Computed values

compound  system  theory  remark  result
polar orthorhombic (Pca21) ZrO2  stress-free  r2SCAN+rVV10  -  volume per cation site 33.89 Å³; mean polar displacement of the anions from their fluorite sites 0.289 Å
Si(CH3)3(OCH(CH2N(CH3)2)(CH3)) adsorbed on Ni(111)  -  r2SCAN+rVV10//rev-vdW-DF2  the same calculation in rev-vdW-DF2 missed its lab check  adsorption energy (negative if bound) -1.76 eV; formation energy (against CH4(g), NH3(g), H2O(g), SiH4(g) and H2(g)) 3.24 eV